DFT results

r2SCAN meta-GGA run on Co2Mn3O8 in R3m finished: largest atomic magnetic moment = 2.39 μB, net magnetization = 0.44 T, magnitude of the spin polarisation P at the Fermi energy = 98 %, energy by which FM order is favored over the best competing order = -46 meV per magnetic atom
r2SCAN meta-GGA run on SrNi₅ in Cmcm finished: largest atomic magnetic moment = 0.73 μB, net magnetization = 0.36 T, magnitude of the spin polarisation P at the Fermi energy = 59 %, energy by which FM order is favored over the best competing order = 29 meV per magnetic atom
r2SCAN meta-GGA run on CaMn₂B₆ in Immm finished: largest atomic magnetic moment = 2.09 μB, net magnetization = 0.00 T, magnitude of the spin polarisation P at the Fermi energy = 0.0 %, energy by which FM order is favored over the best competing order = -95.7 meV per magnetic atom
r2SCAN+U run on V₇O₁₂ in P1̄ finished: largest atomic magnetic moment = 1.48 μB, net magnetization = 0.67 T, energy by which FM order is favored over the best competing order = 24.8 meV per magnetic atom
r2SCAN meta-GGA run on LiMn₂Te₂I in Cmc2₁ finished: largest atomic magnetic moment = 4.38 μB, net magnetization = 0.00 T, energy by which FM order is favored over the best competing order = -61 meV per magnetic atom
DFT (PBE) run on ZrCrRh₆C in F4̄3m finished: largest atomic magnetic moment = 2.85 μB, net magnetization = 0.21 T, magnitude of the spin polarisation P at the Fermi energy = 25 %, energy by which FM order is favored over the best competing order = 193 meV per magnetic atom
DFT (PBE) run on VFe₂As in I4/mmm finished: largest atomic magnetic moment = 1.19 μB, net magnetization = 0.00 T, magnitude of the spin polarisation P at the Fermi energy = 0.0 %, energy by which FM order is favored over the best competing order = -13.8 meV per magnetic atom
r2SCAN+U run on Li₂FeO₃ in C2/c finished: largest atomic magnetic moment = 3.41 μB, net magnetization = 0.00 T, energy by which FM order is favored over the best competing order = -15 meV per magnetic atom